Simulation summary

| formula | symmetry | system | theory | remark | result |
|---|---|---|---|---|---|
| Sn₄Cu₃PdLa₂ | C222, #21 | - | r²SCAN+SOC | - | DOS within ~0.4 eV of E_F 0.421 states/eV per atom |
| ε-TiO | - | Ir-on-Ti substitution (6-fold site), 1 in 18 | PBEsol | - | DOS within ~0.4 eV of E_F 0.217 states/eV per atom |
| GaMnTiC | P6₃mc, #186 | neutral Mn self-interstitial, 32-atom cell | HSE06 | - | DOS within ~0.4 eV of E_F 0.377 states/eV per atom; spin polarization near the Fermi level 18.52 %; largest on-site spin moment 3.032 μ_B |
| TlAuSb | Pna2₁, #33 | Ag-on-Tl substitution (site 2 of 2), 1 in 8 | r²SCAN | - | DOS within ~0.4 eV of E_F 0.303 states/eV per atom |
| L12 Cu₃Au | - | Mn-on-Au substitution, 1 in 8 | HSE03 | - | DOS within ~0.4 eV of E_F 0.244 states/eV per atom; spin polarization near the Fermi level -0.82 %; net spin magnetization integrated over the cell 4.398 μ_B; largest on-site spin moment 4.398 μ_B |
| Co₆PdFe₂ | C2/m, #12 | - | HSE06 | - | DOS within ~0.4 eV of E_F 0.416 states/eV per atom; spin polarization near the Fermi level -50.30 %; largest on-site spin moment 3.309 μ_B |
| BaSbAs₂ | C2/m, #12 | In-on-Sb substitution, 1 in 8 | PBEsol | - | DOS within ~0.4 eV of E_F 0.232 states/eV per atom |
| La2AgSi3 | Fmmm | neutral La vacancy (next to 2 Ag and 10 Si), 24-atom cell | PBEsol | - | DOS within ~0.4 eV of E_F 0.460 states/eV per atom |
| V₁₅ScTa₈ | R3̄m, #166 | - | r²SCAN | - | DOS within ~0.4 eV of E_F 1.306 states/eV per atom |
| AlTa₆Ge | Pm3̄, #200 | neutral antisite Ge on the Ta sublattice, 32-atom cell | PBEsol | - | DOS within ~0.4 eV of E_F 0.860 states/eV per atom |
| Al₅Ru₆P | C2/m, #12 | Zn-on-Al substitution (site 2 of 3), 1 in 10 | HSE06 | - | DOS within ~0.4 eV of E_F 0.487 states/eV per atom |
| BiIn₂Pd₈ | P4/mmm, #123 | neutral antisite Bi on the Pd sublattice (site 1 of 3), 33-atom cell | PBEsol | - | DOS within ~0.4 eV of E_F 0.307 states/eV per atom |
| La2Ni4GeSb3 | P-4m2 | - | r²SCAN+rVV10 | - | DOS within ~0.4 eV of E_F 0.508 states/eV per atom |
| AuCa₂Sr₂ | C2/m, #12 | neutral vacancy on the Au sublattice, 30-atom cell | r²SCAN+SOC | - | DOS within ~0.4 eV of E_F 1.020 states/eV per atom |
| FeIr3Zn2 | Cmmm | - | OFR2 | - | DOS within ~0.4 eV of E_F 0.588 states/eV per atom; spin polarization near the Fermi level 34.48 %; largest on-site spin moment 3.043 μ_B |
| Rb2PdAgF6 | I4/mmm | neutral F vacancy (site 2 of 2), 30-atom cell | HSE03 | doubtful: the run may have ended in a false, metastable or unconverged electronic or spin state | DOS within ~0.4 eV of E_F 0.152 states/eV per atom |
| Fe₂Si | P6̄2m, #189 | Co-on-Fe substitution (13-fold site), 1 in 18 | r²SCAN+rVV10 | - | DOS within ~0.4 eV of E_F 0.484 states/eV per atom; spin polarization near the Fermi level -63.67 %; net spin magnetization integrated over the cell 37.45 μ_B; largest on-site spin moment 2.594 μ_B |
| Mn₂TaSi | Fm3̄m, #225 | neutral vacancy on the Ta sublattice, 32-atom cell | SOGGA | - | DOS within ~0.4 eV of E_F 0.715 states/eV per atom; spin polarization near the Fermi level -35.16 %; net spin magnetization integrated over the cell 12.93 μ_B; largest on-site spin moment 1.659 μ_B |
| InAlW₂O₈ | Pmmm, #47 | - | MGGAC | - | DOS within ~0.4 eV of E_F 0.285 states/eV per atom |
| CdPb₂Se₂Te | Immm, #71 | neutral vacancy on the Te sublattice, 30-atom cell | PBEsol | - | DOS within ~0.4 eV of E_F 0.149 states/eV per atom |
| δ-Al₃Pd₂ | - | Zr-on-Al substitution (6-fold site), 11.1% Zr | optB88-vdW | - | DOS within ~0.4 eV of E_F 0.336 states/eV per atom |
| CuAg | P4mm, #99 | - | r²SCAN | - | DOS within ~0.4 eV of E_F 0.273 states/eV per atom |
| CaY2Al9 | R-3m | - | HSE06 | - | DOS within ~0.4 eV of E_F 0.368 states/eV per atom |
| HfSi₂ | C2/c, #15 | Rh-on-Si substitution (next to 4 Hf and 4 Si), 1 in 20 | GAM | doubtful: it relaxed to a cell whose proportions differ from the given one's by over 8% | DOS within ~0.4 eV of E_F 0.287 states/eV per atom |
| Zn₃Hf₃N | Fd3̄m, #227 | - | HISS | - | DOS within ~0.4 eV of E_F 0.474 states/eV per atom |
| Bi₂Ca₄Sb | I4̄2d, #122 | - | r²SCAN | - | DOS within ~0.4 eV of E_F 0.582 states/eV per atom |
| Si₄C₃Ge | Pmn2₁, #31 | As-on-C substitution (site 1 of 3), 1 in 12 | MS-PBEl | - | DOS within ~0.4 eV of E_F 0.132 states/eV per atom |
| Al₂Zr₆P | P6̄2m, #189 | - | TM | - | DOS within ~0.4 eV of E_F 0.998 states/eV per atom |
| Hf₃Se₄ | P1̄, #2 | - | PBEsol | - | DOS within ~0.4 eV of E_F 0.491 states/eV per atom |
| AgS2 | Fmmm | Cd substituting for Ag, 1 in 10 | rVV10 | - | DOS within ~0.4 eV of E_F 0.228 states/eV per atom |
| TaZr₃Si₂ | Fmm2, #42 | neutral vacancy on the Si sublattice, 36-atom cell | PBEsol | - | DOS within ~0.4 eV of E_F 0.554 states/eV per atom |
| CuAu-I-type MnPt | - | Nb-on-Mn substitution, 1 in 16 | PBEsol | doubtful: the run may have ended in a false, metastable or unconverged electronic or spin state | DOS within ~0.4 eV of E_F 0.620 states/eV per atom |